First-principles data

Within HSE06, the (100) surface of LaAg2Zn2 (space group I4/mmm) (6.4 Å film) is found to have an average DOS within approximately ±0.2 eV of the Fermi level of 0.588 states/eV per atom.
The (10-10) surface of CoNi3 (space group R-3m) (6.4 Å film) was studied in HSE06 (remark: doubtful: the cells may be in different spin or electronic states, so their differences needn't come from the stated change), where its average DOS within approximately ±0.2 eV of the Fermi level equals 0.306 states/eV per atom, its spin polarisation near the Fermi level equals -18.80 % and its largest atomic spin magnetic moment equals 2.235 Bohr magnetons.
PdZn5 (space group Amm2, no. 38) was studied in rev-vdW-DF2, where its average DOS within approximately ±0.2 eV of the Fermi level equals 0.263 states/eV per atom.
A (110) surface slab of LaCoPdP2 (~8 Å thick ({100} of the parent tetragonal lattice), outermost Co replaced by Ni) was studied in HISS, where its average DOS within approximately ±0.2 eV of the Fermi level equals 0.345 states/eV per atom.
RhCo4Al5 (space group P4/mmm, no. 123) was studied in r2SCAN, where its average DOS within approximately ±0.2 eV of the Fermi level equals 0.423 states/eV per atom.
Within HISS, the (001) surface of MgRh2Si (space group Cmcm) (7.0 Å film) is found to have an average DOS within approximately ±0.2 eV of the Fermi level of 0.319 states/eV per atom.
Within PBEsol, the (11-20) surface of Au3Ag (space group P-6m2) (8.6 Å film) is found to have an average DOS within approximately ±0.2 eV of the Fermi level of 0.344 states/eV per atom.
Within r2SCAN, the (101) surface of YB2C2 (space group I4/mcm) (6.4 Å film) is found to have an average DOS within approximately ±0.2 eV of the Fermi level of 0.315 states/eV per atom.
La2NBi (space group P4/nmm) was studied in BEEF-vdW, where its average DOS within approximately ±0.2 eV of the Fermi level equals 0.110 states/eV per atom.
Within SCAN+rVV10, a (10-10) film of MoPd5 (about 8 Å thick ({11-20} on the underlying hexagonal axes), with Pt for the outermost Pd) is found to have an average DOS within approximately ±0.2 eV of the Fermi level of 1.020 states/eV per atom.
a (1 0 0)-oriented SrPdAuSi2 surface (space group I-4m2, no. 119) (slab thickness = 6.5 Å) was studied in GAM, where its average DOS within approximately ±0.2 eV of the Fermi level equals 0.634 states/eV per atom.
Within r2SCAN, a (1 0 0)-oriented Ta4Ga2N surface (space group Pbam, no. 55) (slab thickness = 3.6 Å) is found to have an average DOS within approximately ±0.2 eV of the Fermi level of 1.066 states/eV per atom.
Within LDA, a (1 1 0)-oriented LiTiFePt surface (space group F-43m, no. 216) (slab thickness = 6.2 Å) is found to have an average DOS within approximately ±0.2 eV of the Fermi level of 1.071 states/eV per atom, a spin polarisation near the Fermi level of -55.09 % and a largest atomic spin magnetic moment of 2.142 Bohr magnetons.
Within rev-vdW-DF2, Ti2C (dititanium carbide) (space group P-3m1, no. 164) is found to have an average DOS within approximately ±0.2 eV of the Fermi level of 0.803 states/eV per atom and an average vF of 2.382 10⁵ m/s.
Within r2SCAN, Rh4NiZn (space group C2/m, no. 12) is found to have an average DOS within approximately ±0.2 eV of the Fermi level of 1.382 states/eV per atom.
Within r2SCAN, a (1 0 0)-oriented CaZn2GaAl surface (space group Imm2, no. 44) (slab thickness = 12.2 Å) (remark: doubtful) is found to have an average DOS within approximately ±0.2 eV of the Fermi level of 0.392 states/eV per atom.
a (10-10)-oriented Sc3AsS2 surface (space group P-3m1, no. 164) (slab thickness = 9.6 Å) was studied in PBEsol, where its average DOS within approximately ±0.2 eV of the Fermi level equals 0.566 states/eV per atom.
a (1 0 0)-oriented Ta4Ir surface (space group I4/m, no. 87) (slab thickness = 7.1 Å) was studied in PBEsol, where its average DOS within approximately ±0.2 eV of the Fermi level equals 0.929 states/eV per atom.
Within r2SCAN, the (010) surface of PtAu5 (space group Cmmm) (6.0 Å film) is found to have an average DOS within approximately ±0.2 eV of the Fermi level of 0.274 states/eV per atom.
TiPt (space group P4/mmm, no. 123) was studied in MS-PBEl, where its average DOS within approximately ±0.2 eV of the Fermi level equals 0.977 states/eV per atom and its average vF equals 4.175 10⁵ m/s.
Within HSE06, a (0 1 0)-oriented Cu2SbTe3 surface (space group Cc, no. 9) (slab thickness = 7.3 Å) is found to have an average DOS within approximately ±0.2 eV of the Fermi level of 0.589 states/eV per atom.
The (100) surface of SrAu2Sn2 (space group P21/m) (9.5 Å film) was studied in r²SCAN+SOC (remark: doubtful), where its average DOS within approximately ±0.2 eV of the Fermi level equals 0.496 states/eV per atom.
The (110) surface of Sc2RuCo (space group Fm-3m) (8.8 Å film) was studied in HSE06, where its average DOS within approximately ±0.2 eV of the Fermi level equals 0.583 states/eV per atom.
A (10-10) film of YRhZn (about 12 Å thick (on the ordered crystal's own axes), with Ir for the outermost Rh) was studied in BEEF-vdW, where its average DOS within approximately ±0.2 eV of the Fermi level equals 0.399 states/eV per atom.
Within r2SCAN, Zr2TiNb2N5 (space group I4mm, no. 107) (remark: doubtful) is found to have an average DOS within approximately ±0.2 eV of the Fermi level of 0.405 states/eV per atom.
Within MS0, PrAu2In (space group Fm-3m) is found to have an average DOS within approximately ±0.2 eV of the Fermi level of 1.985 states/eV per atom, an average vF of 1.859 10⁵ m/s, a spin polarisation near the Fermi level of 74.80 % and a largest atomic spin magnetic moment of 2.003 Bohr magnetons.
Within HSE06, a (0 1 0)-oriented CsKPt2O4 surface (space group Amm2, no. 38) (slab thickness = 7.6 Å) is found to have an average DOS within approximately ±0.2 eV of the Fermi level of 0.403 states/eV per atom.
a (1 0 0)-oriented SrIr2In2 surface (space group P4/nmm, no. 129) (slab thickness = 9.0 Å) was studied in PBEsol, where its average DOS within approximately ±0.2 eV of the Fermi level equals 0.689 states/eV per atom.
a (1 0 1)-oriented Ta2Ru3Al surface (space group P4/mmm, no. 123) (slab thickness = 11.8 Å) was studied in r²SCAN+SOC, where its average DOS within approximately ±0.2 eV of the Fermi level equals 0.496 states/eV per atom.
Within LDA, Sc5Ag4Al (space group P4/mmm, no. 123) is found to have an average DOS within approximately ±0.2 eV of the Fermi level of 0.799 states/eV per atom.
CoNi2Te2 (space group Ibam) was studied in r2SCAN, where its average DOS within approximately ±0.2 eV of the Fermi level equals 0.507 states/eV per atom.
a (1 0 0)-oriented Ta3Mo surface (space group Pmma, no. 51) (slab thickness = 9.2 Å) was studied in PBEsol, where its average DOS within approximately ±0.2 eV of the Fermi level equals 1.053 states/eV per atom.